[DFT-r2SCAN] Al4BP5 (R3m, No. 160): electron band mass = 0.21 m0
[DFT (LDA)] intermetallic MoTaW4 (Cmmm, No. 65): calculated band gap = 0.00 eV